Simulation summary

PuIn (P4/mmm), (110) face, 6.6 Å thick film by DFT (LDA) => work function 3.93 eV